LaScZrIr2 (I-4m2, no. 119) | r²SCAN | unscreened plasma energy of free electrons 2.65 eV | least unscreened plasma energy over polarisations 2.46 eV | lowest plasmon 12.04 eV | sunlight absorbed by an opaque piece 45 % | daylight through a 10 nm film 26 % | width of hyperbolic range 0.00 eV